When HoAs2O4I in P4/mmm, no. 123 is calculated with DFT (r2SCAN), the mean atomic volume is 15 Å³ per atom.
When InNF in C2/m is calculated with DFT (LDA), the mean atomic volume is 18 Å³ per atom.
We ran MACE-MPA-0 (machine-learned potential) on Ta5Mn3 in P4/mmm, no. 123 (+2.25% [001] uniaxial strain) and found that its mean atomic volume is 15 Å³ per atom.
We ran DFT (LDA) on hafnium triselenide (HfSe3) in Cmcm, no. 63 and found that its mean atomic volume is 22 Å³ per atom.
When Pb4SrTe5 in R-3m, no. 166 ((0001) in-plane biaxial strain of -0.8%) is calculated with DFT (PBEsol), the mean atomic volume is 34 Å³ per atom.
We ran OFR2 on Ta2FeZn in P4/mmm, no. 123 and found that its mean atomic volume is 15 Å³ per atom.
We ran SevenNet-l3i5 (machine-learned potential) on CsAcS2 in P63/mmc and found that its mean atomic volume is 36 Å³ per atom.
We ran rev-vdW-DF2 on ruthenium(VIII) oxide (RuO4) in C2/c, no. 15 ((100) in-plane biaxial strain of -3%) and found that its mean atomic volume is 15 Å³ per atom.